Calculated properties

1. SrNi3Si2 (P6/mmm): SevenNet-0 (machine-learned potential) bulk modulus 106 GPa
2. SrNi<sub>2</sub>Si<sub>2</sub> (I4/mmm), -3.6% isotropic strain within the (001) plane: r2SCAN strain normal to the (001) plane 5.236 %
3. W<sub>2</sub>V<sub>2</sub>SSe<sub>7</sub> (P3m1), at the lattice parameters of W<sub>2</sub>Mo<sub>2</sub>SSe<sub>7</sub>: LAK net magnetic moment 0.2 μB/atom
4. stannite Cu2ZnGeS4 (I-42m): r2SCAN+D3(BJ)-ATM computed band gap 0.8 eV; vs experiment: band gap 2.25 eV (stannite, 300 K, direct)